formula & symmetry & theory & remark & mixing enthalpy with respect to Pmn21 Ge2SSe and Pmn21 Ge2STe [meV/atom] \\
\hline
Ge8S4Te3Se & Cm & DFT-HSE06 & doubtful: it includes the strain energy of another functional's geometry & 5.032 \\